Simulation summary

1. ZnO (zinc monoxide), vacant Zn site, charge -1, spin 1/2, about Cs symmetry, nucleus: Zn with 4 O at 1.96 to 1.99 Å, 3.55 Å from the atom with the most spin, mean of 2 alike: DFT-HSE06 (remark: the isotropic part lacks core polarization) isotropic part of the zinc-67 hyperfine coupling -1.01 MHz, ⁶⁷Zn anisotropic hyperfine constant b (A∥ = a + 2b) 0.08 MHz